Simulation summary

formula; space group; case; theory; conduction band minimum below the vacuum level [eV]
monoclinic LaO4Y; Cm; (010) face, thickness t = 7.9 Å; HSE06; 0.9